First-principles data

Q: What does DFT-r2SCAN give for Pd3Se2 (R32)?
A: The formation energy is -0.31 eV per atom.